First-principles data

At the r2SCAN meta-GGA level, TiAl on In2AsP(110) shows a γ_int of 0.202 J/m^2.
According to r2SCAN+rVV10, Fm-3m Pt(111) on P21/m HfS3(001) has a shortest film–substrate distance of 2.29 angstrom and an interface dipole (ID) of 0.813 eV.